Simulation summary

Formula  Symmetry  Case  Method  Result
Fe3CoPt3Ni5  No. 25  biaxially strained by -1.5% in the (001) plane  DFT-PBE  density of states within about 0.4 eV of the Fermi level 0.878 states/eV per atom; spin polarisation near the Fermi level -52.32 %; largest spin moment on one atom 2.983 μB; energy relative to the unstrained cell 5.126 meV/atom; mean in-plane stress, positive in tension -4.353 GPa
BaSr2Sn3O6  No. 5  biaxially strained by -1.2% in the (001) plane  DFT (LDA)  energy relative to the unstrained cell 1.217 meV/atom; mean in-plane stress, positive in tension -1.087 GPa
SiGe  No. 164  -  DFT-PBE  formation energy 0.05 eV/atom
Ga4P2AsSb  No. 8  -  DFT-PBE  mean distance from the Ga site to its 4 nearest neighbours 2.491 Å